First-principles data

With GAM, we obtain for Sc2Pd4ZnIn in R-3m a density of states N(E) averaged over approximately E_F ± 0.4 eV of 0.589 states/eV per atom. Calculations on a (010) film of VRh5 (about 11 Å thick, with Ru for the outermost Rh) with PBEsol yield a density of states N(E) averaged over approximately E_F ± 0.2 eV of 1.101 states/eV per atom. Calculations on a neutral missing cadmium atom (V_Cd) in YbCu4Cd in F-43m (24-site supercell, all Δμ = 0 relative to the elemental phases) with HSE06 (remark: doubtful: it includes the strain energy of another functional's geometry) yield a defect formation energy of 1.14 eV. With r2SCAN, we obtain for Zr substituting for V in Rb2VMnF6 in Fm-3m (1 in 4) (remark: doubtful: two programs disagree under PBEsol) a substitution energy of 1.52 eV. Calculations on RhNi4Cu4 in I4/mmm with PBEsol+DMFT yield a highest long-lived on-site d-electron moment in the paramagnetic (PM) phase of 0.268 μ_B, a maximum instantaneous local moment of a d shell of 1.170 μ_B and a m*/m_band of 1.827. With HSE06, we obtain for a neutral missing magnesium atom (V_Mg) in Ba3MgAg3 in P-1 (28-atom supercell) a density of states N(E) averaged over approximately E_F ± 0.4 eV of 0.590 states/eV per atom. Calculations on a lead atom occupying a silicon lattice site (Pb_Si) in SiO2 (silica) in I-42d (site fraction 1/16) with LDA yield a computed highest occupied to lowest unoccupied eigenvalue gap of 2.851 eV. With r2SCAN, we obtain for a neutral Sb interstitial in LaPtSbO6 in P312 (54-atom cell, from the pure elements) a defect formation energy of 2.65 eV. Calculations on Ni2Pt2Al3Si5 in Fmm2 with MACE-MPA-0 (machine-learned potential) yield a G_VRH of 46.76 GPa, a Young's modulus E in the Hill approximation of 126.8 GPa, a highest zone-center phonon frequency of the computed cell of 351.9 cm^-1, an enthalpy of mixing ΔH_mix from the P4/mmm end members NiPtAl4 and NiPtSi4 of -98.64 meV atom⁻¹, a Poisson's ratio ν_H in the Hill approximation of 0.356 and a longitudinal sound speed in the polycrystalline material of 5.620 km/s. With BEEF-vdW, we obtain for Ag substituting for Au in CuPd6AuSn4 in P-3m1 (1 in 4) a density of states N(E) averaged over approximately E_F ± 0.4 eV of 0.359 states/eV per atom. Calculations on a (11-20) slab of ordered InP0.75Sb0.25 (approximately 11 Å thick, {110} in cubic notation) with HSE12s yield a computed E_g of 1.19 eV. Calculations on a gold atom occupying an antimony lattice site (Au_Sb) in Sb2Se2Te in R-3m (site fraction 1/26) with r2SCAN (remark: doubtful: it includes the strain energy of another functional's geometry) yield a substitution energy of 1.29 eV. With r²SCAN+SOC, we obtain for a germanium atom occupying a titanium lattice site (Ge_Ti) in TiSi2 (titanium disilicide) in P3_212 (site fraction 1/9) (remark: doubtful: it includes the strain energy of another functional's geometry) a substitution energy of 4.38 eV. Calculations on Cd2Ge2PBi2As in C2 with r2SCAN yield a density of states N(E) averaged over approximately E_F ± 0.4 eV of 0.083 states/eV per atom. Calculations on Zr6CuTe2 in P31m with r²SCAN+SOC yield a density of states N(E) averaged over approximately E_F ± 0.4 eV of 0.609 states/eV per atom. With r2SCAN, we obtain for the (11-20) surface of Ti2WMoC4 in R3m (6.1 Å film) a computed E_g of 0.00 eV. With PBEsol, we obtain for Ag2HgSiOTe2Se in Cm an enthalpy of formation of -0.35 eV atom⁻¹. Calculations on an arsenic atom occupying a sulfur lattice site (As_S) (site 5 of 6) in W2MoS6 in P1 (site fraction 1/24) with r2SCAN (remark: doubtful: it includes the strain energy of another functional's geometry) yield a substitution energy of 1.98 eV. With PBEsol, we obtain for a neutral Pd-on-Mg antisite (next to 4 Hf, 2 Mg and 8 Pd) in Mg3HfPd4 in I4/mmm (32-atom cell) a density of states N(E) averaged over approximately E_F ± 0.4 eV of 0.545 states/eV per atom. Calculations on ordered Mg0.4Zn0.6O in C2 with PBEsol yield a Debye temperature Θ_D from the average sound velocity of 443.3 K. With LDA, we obtain for an arsenic atom occupying a phosphorus lattice site (As_P) in CrPd5P in P4/mmm (site fraction 1/4) a density of states N(E) averaged over approximately E_F ± 0.4 eV of 0.705 states/eV per atom, a spin polarization P close to the Fermi level of 73.87 %, a total magnetization of the cell of 13.22 μ_B and a max. atomic spin moment m_s of 3.041 μ_B. With r2SCAN, we obtain for Fr2Na3I5 in C2/m a B_0 of 12 GPa. With HSEsol+SOC, we obtain for CdHg2Zn2S5 in R3m a computed E_g (direct) of 1.136 eV and a hole eff. mass (directional harmonic avg.) of 0.350 m₀. With PET-OMat-S (machine-learned potential), we obtain for a neutral manganese-on-palladium antisite defect (Mn_Pd) (site 2 of 4) in MnPd9Ga2 in P4/mmm (48-site supercell, all Δμ = 0 relative to the elemental phases) (remark: not the ground state) a defect formation energy of -0.36 eV. With HSE06@PBE, we obtain for ordered Mg0.5Zn0.5O in Pmc2_1 a computed E_g of 3.89 eV. As measured, Mg0.5Zn0.5O (alloy) has a band gap of 4.5 eV (film, metastable solid solution). With r2SCAN, we obtain for Tl2Cu2HfS4 in C2/m a mean atomic volume of 21.0 Å³ per atom. With r2SCAN, we obtain for La2ZnVO6 in R-3 a unit-cell parameter a of 5.607 Å and a cell parameter along the c axis of 13.26 Å. Calculations on a KRuPb2O6(010) slab in P2_1/c (6.3-Å-thick slab) with HSEsol yield a max. atomic spin moment m_s of 0.810 μ_B. Calculations on a neutral missing iodine atom (V_I) in a sheet of Ca2MnI6 (36-atom supercell) with HSE06 yield a computed maximum gap around the Fermi energy of 3.426 eV, a total magnetization of the cell of 19 μ_B and a max. atomic spin moment m_s of 4.529 μ_B. With r²SCAN+SOC, we obtain for a gallium atom occupying a zinc lattice site (Ga_Zn) (site 2 of 4) in ordered Cd0.125Hg0.375Zn0.5S in P3m1 (site fraction 1/12) (remark: doubtful: it includes the strain energy of another functional's geometry) a substitution energy of 1.41 eV. Calculations on the (11-20) surface of Hf2AsP in R3m (5.5 Å film) with HSE06 yield a density of states N(E) averaged over approximately E_F ± 0.2 eV of 0.339 states/eV per atom. Calculations on a TiPt2Zn2(001) slab in C2/m (13.3-Å-thick slab) with HSE06 yield a density of states N(E) averaged over approximately E_F ± 0.2 eV of 0.284 states/eV per atom.